Computed values

Task: estimate the DFT-r2SCAN result for CuNbO₃F [P-1].
Answer: mass per unit volume 5.35 g/cm³, E_compound − E_competing phases 58 meV/atom and cohesive energy (E_coh) 5.55 eV atom⁻¹

Q: What does r2SCAN+rVV10 give for stannite Cu₂CdGeSe₄ [I-42m]?
A: The mass per unit volume is 5.73 g/cm³, the E_compound − E_competing phases is 2 meV/atom and the cohesive energy (E_coh) is 3.46 eV atom⁻¹.
Experimentally, Cu2CdGeSe4 (I-42m) has a density of 5.707 g/cm³ (stannite, 300 K, X-ray).

Task: estimate the DFT-r2SCAN result for ThZrC₂ [R-3m].
Answer: mass per unit volume 8.97 g/cm³, cohesive energy (E_coh) 7.29 eV atom⁻¹ and density of states at the Fermi level 0.155 per eV per atom

Task: estimate the DFT-r2SCAN result for Zr₃N₂ [R-3m].
Answer: mass per unit volume 6.88 g/cm³, E_compound − E_competing phases 14 meV/atom, cohesive energy (E_coh) 6.92 eV atom⁻¹ and density of states at the Fermi level 0.40 per eV per atom

Task: estimate the DFT-r2SCAN result for Ag2MgSiS4 [Pc].
Answer: mass per unit volume 3.80 g/cm³, E_compound − E_competing phases 2 meV/atom and cohesive energy (E_coh) 3.77 eV atom⁻¹

Q: What does DFT-r2SCAN give for Na₂GeTeO₆ [R3]?
A: The mass per unit volume is 4.75 g/cm³, the E_compound − E_competing phases is -44 meV/atom and the cohesive energy (E_coh) is 4.22 eV atom⁻¹.

Task: estimate the DFT-r2SCAN result for Ca₅Al₅Bi [P-6m2].
Answer: mass per unit volume 3.21 g/cm³, E_compound − E_competing phases 29 meV/atom, cohesive energy (E_coh) 3.27 eV atom⁻¹ and density of states at the Fermi level 0.13 per eV per atom

Task: estimate the DFT-r2SCAN result for HfCoCu [Cmcm].
Answer: mass per unit volume 11.84 g/cm³, E_compound − E_competing phases 107 meV/atom, cohesive energy (E_coh) 5.20 eV atom⁻¹ and density of states at the Fermi level 0.73 per eV per atom

Task: estimate the DFT-r2SCAN result for Hf₃Mo₂Ge₃ [P6₃/mcm].
Answer: mass per unit volume 11.37 g/cm³, E_compound − E_competing phases 60 meV/atom, cohesive energy (E_coh) 5.82 eV atom⁻¹ and density of states at the Fermi level 0.42 per eV per atom

Q: What does DFT-r2SCAN give for GeSiTe3 [P21/c]?
A: The mass per unit volume is 4.41 g/cm³, the E_compound − E_competing phases is 60 meV/atom and the cohesive energy (E_coh) is 3.10 eV atom⁻¹.

Task: estimate the DFT-r2SCAN result for CaMnFeGe2 [P4/nmm].
Answer: mass per unit volume 5.47 g/cm³, E_compound − E_competing phases 35 meV/atom, cohesive energy (E_coh) 3.95 eV atom⁻¹ and density of states at the Fermi level 0.36 per eV per atom

Q: What does r2SCAN+rVV10 give for Ca2Zn6Al [R-3m]?
A: The mass per unit volume is 5.17 g/cm³, the E_compound − E_competing phases is 29 meV/atom, the cohesive energy (E_coh) is 2.29 eV atom⁻¹ and the density of states at the Fermi level is 0.33 per eV per atom.

Q: What does r2SCAN+rVV10 give for PdIn15Se16S8 [P1]?
A: The mass per unit volume is 4.33 g/cm³, the E_compound − E_competing phases is 129 meV/atom and the cohesive energy (E_coh) is 3.36 eV atom⁻¹.

Q: What does DFT-r2SCAN give for LaSc₂Se₄ [Cmcm]?
A: The mass per unit volume is 5.32 g/cm³, the E_compound − E_competing phases is 8 meV/atom, the cohesive energy (E_coh) is 5.25 eV atom⁻¹ and the density of states at the Fermi level is 0.38 per eV per atom.

Task: estimate the r2SCAN+rVV10 result for geikielite (MgTiO₃) [R-3] (no spin).
Answer: mass per unit volume 3.93 g/cm³ and cohesive energy (E_coh) 6.35 eV atom⁻¹
Experiment gives MgTiO3 (geikielite, rhombohedral, R-3) a density of 3.896 g/cm³ (X-ray).

Task: estimate the DFT-r2SCAN result for CaGe₄O₉ [C2].
Answer: mass per unit volume 4.65 g/cm³, E_compound − E_competing phases 27 meV/atom and cohesive energy (E_coh) 5.14 eV atom⁻¹
Experimentally, CaGe4O9 (hexagonal) has a density of 4.61 g/cm³.

Q: What does r2SCAN+rVV10 give for Cs2Cu2SnTe4 [Ibam] (no spin)?
A: The mass per unit volume is 5.53 g/cm³ and the cohesive energy (E_coh) is 3.16 eV atom⁻¹.

Q: What does r2SCAN+rVV10 give for Ga2BiTe [I41/amd]?
A: The mass per unit volume is 7.83 g/cm³, the E_compound − E_competing phases is 163 meV/atom, the cohesive energy (E_coh) is 2.82 eV atom⁻¹ and the density of states at the Fermi level is 0.38 per eV per atom.

Task: estimate the r2SCAN+rVV10 result for Li₄Ce₃Ge₄ [Immm].
Answer: mass per unit volume 5.52 g/cm³, E_compound − E_competing phases -15 meV/atom, cohesive energy (E_coh) 3.95 eV atom⁻¹ and density of states at the Fermi level 0.59 per eV per atom

Q: What does DFT-r2SCAN give for KLiO [Cmce]?
A: The mass per unit volume is 2.36 g/cm³, the E_compound − E_competing phases is 10 meV/atom and the cohesive energy (E_coh) is 3.32 eV atom⁻¹.

Q: What does r2SCAN+D4 give for Ag₂ICl₄ [C2/m]?
A: The mass per unit volume is 4.07 g/cm³, the E_compound − E_competing phases is 54 meV/atom and the density of states at the Fermi level is 0.62 per eV per atom.

Q: What does DFT-r2SCAN give for Rb₂NaCrO₃(OH)₃ [R3] (no spin)?
A: The mass per unit volume is 3.64 g/cm³ and the cohesive energy (E_coh) is 3.89 eV atom⁻¹.

Q: What does DFT-r2SCAN give for SrMg5P4 [P-3m1]?
A: The mass per unit volume is 2.60 g/cm³, the E_compound − E_competing phases is 25 meV/atom and the cohesive energy (E_coh) is 3.35 eV atom⁻¹.

Q: What does DFT-r2SCAN give for LaCuTeS [P2₁/c]?
A: The mass per unit volume is 6.31 g/cm³, the E_compound − E_competing phases is -10 meV/atom and the cohesive energy (E_coh) is 4.76 eV atom⁻¹.

Q: What does r2SCAN+rVV10 give for BiSnSe₂I [Pnma]?
A: The mass per unit volume is 6.30 g/cm³, the E_compound − E_competing phases is 31 meV/atom and the cohesive energy (E_coh) is 3.03 eV atom⁻¹.

Q: What does r2SCAN+U give for RhTi₇Si₈O₂₈ [C2]?
A: The mass per unit volume is 3.80 g/cm³ and the E_compound − E_competing phases is 111 meV/atom.

Task: estimate the DFT-r2SCAN result for Zr₃₆Pb₁₂SiO₁₁ [P2/m] (no spin).
Answer: mass per unit volume 8.70 g/cm³, cohesive energy (E_coh) 5.76 eV atom⁻¹ and density of states at the Fermi level 0.576 per eV per atom

Task: estimate the DFT-r2SCAN result for orthorhombic Sr2Si [Pnma].
Answer: mass per unit volume 3.37 g/cm³, E_compound − E_competing phases -35 meV/atom and cohesive energy (E_coh) 3.22 eV atom⁻¹

Q: What does DFT-r2SCAN give for Bi₆NpO₁₂ [R-3]?
A: The mass per unit volume is 9.04 g/cm³, the E_compound − E_competing phases is -12 meV/atom and the cohesive energy (E_coh) is 4.44 eV atom⁻¹.

Task: estimate the r2SCAN+rVV10 result for CaGaAlSe₄ [P4/nbm].
Answer: mass per unit volume 4.34 g/cm³, E_compound − E_competing phases 13 meV/atom and cohesive energy (E_coh) 4.10 eV atom⁻¹

Task: estimate the DFT-r2SCAN result for UAl₂Ge [P4/mmm].
Answer: mass per unit volume 7.89 g/cm³, E_compound − E_competing phases -6 meV/atom, cohesive energy (E_coh) 4.46 eV atom⁻¹ and density of states at the Fermi level 0.60 per eV per atom

Q: What does DFT-r2SCAN give for Hf3Se2 [P63/mmc]?
A: The mass per unit volume is 11.37 g/cm³, the E_compound − E_competing phases is 0 meV/atom, the cohesive energy (E_coh) is 5.92 eV atom⁻¹ and the density of states at the Fermi level is 0.21 per eV per atom.